First-principles data

1. Sc4TiN4 (space group I4/m), (100) surface, 7.0 Å film: WC E_vac − EF 2.16 eV
2. Ti5Mo(001) (space group P-1), 6.6 Å film: r2SCAN surface energy γ 2.00 J/m²
3. Rb2TeBr4I2(101) (space group I4/m), 6.4 Å film: r²SCAN+rVV10 E_vac − E_CBM 3.94 eV
4. TaNbMoCr (space group F-43m), vanadium at the Mo position, 1 in 8: SevenNet-l3i5 (machine-learned potential) substitution energy E_sub 0.16 eV
5. Cr3Si-type Mo3Si: r²SCAN+D3(BJ)-ATM density of electronic states g(E) within roughly 0.4 eV on either side of the Fermi level 0.459 states/eV per atom
6. TiSiC2(100) (space group P-4m2), 7.9 Å film: MACE-MPA-0 (machine-learned potential) surface energy γ 1.81 J/m²
7. K2Cr3O10 (space group P21/c): HSE06 calculated largest gap near EF 3.397 eV, calculated E_gap (HOMO-LUMO) 3.397 eV
8. MnPt2Se6, neutral missing Se atom (next to 1 Mn and 2 Pt) in a sheet, 27-atom cell: PBEsol (remark: doubtful) M_tot per cell 9 Bohr magnetons
9. Pb2AsI (space group R3m), S substituting for As, 1 in 7: r2SCAN density of electronic states g(E) within roughly 0.4 eV on either side of the Fermi level 0.210 states/eV per atom
10. Ga2SSe2 (space group Imm2), neutral missing Ga atom, 45-atom cell: DSH calculated E_gap (HOMO-LUMO) 1.245 eV, M_tot per cell 1 Bohr magnetons, largest on-site spin moment 0.426 Bohr magnetons
11. Hf3ZrN4 (space group P-6m2), S at the N position (next to 6 Hf), 1 in 16: r2SCAN a 3.174 angstrom, c 11.00 angstrom, mean dopant-site bond length (CN = 6) 2.428 angstrom, relative change in volume per atom 2.953 %
12. Sr2AgCu3Sb4 (space group C222), Ba substituting for Sr, 1 in 6: PBEsol a 6.484 angstrom, b lattice parameter 6.494 angstrom, c 10.79 angstrom, mean dopant-site bond length (CN = 16) 3.531 angstrom, relative change in volume per atom 0.717 %
13. VIr7 (space group Fm-3m), neutral vanadium antisite on the Ir site (next to 10 Ir and 2 V), 32-atom cell, Ir-rich: r²SCAN+D3(BJ) formation energy 1.15 eV
14. SrMg5In2 (space group Immm): PET-OMat-S (machine-learned potential) (remark: doubtful: it relaxed to a cell whose proportions differ from the given one's by over 8%) volume 26.9 Å3/atom
15. La2AgSi3 (space group Fmmm), Ba at the La position (next to 4 Ag and 8 Si), 1 in 8: PET-OMat-S (machine-learned potential) substitution energy E_sub 1.06 eV
16. NbRu2Zn (space group Immm): r2SCAN a 4.345 angstrom, b lattice parameter 4.348 angstrom, c 6.142 angstrom, mass per unit volume 10.32 g/cc, mean nearest-neighbour distance 2.660 angstrom, average bond length from Nb to its 8 closest atoms 2.661 angstrom